Computed values

transition-state theory on r2SCAN+rVV10 (no better than guessing on published processes) gives the initial uptake of (1-ethyl-1,4-cyclohexadiene)(ethylbenzene)ruthenium after the inhibitor aniline (100 Pa; a full layer wherever it stays) on bare Ru(0001) as against amorphous SiO2 with 4.1 × 10¹⁴ OH/cm² (P_prec = 10 Pa) (remark: this method missed its lab check on sticking probabilities; first steps on ideal surfaces, not a film's selectivity; one patch of a glass that a learned potential made; the limits are for a further step that takes 1 s or no time; the reference surface relaxed to a lower form; the slab has a lower form; this approach missed its lab check on selectivity; uptake on Ru(0001) is rough; uptake on SiO2 is rough) a lower limit of log10 of the uptake rate on Ru(0001) over that on SiO2 (150 °C) of -9.1, a lower limit of log10 of the uptake rate on Ru(0001) over that on SiO2 (250 °C) of -7.9, a lower limit of log10 of the uptake rate on Ru(0001) over that on SiO2 (350 °C) of -6.6, a upper limit of log10 of the uptake rate on Ru(0001) over that on SiO2 (150 °C) of -4.8, a upper limit of log10 of the uptake rate on Ru(0001) over that on SiO2 (250 °C) of -0.7 and a upper limit of log10 of the uptake rate on Ru(0001) over that on SiO2 (350 °C) of 1.0.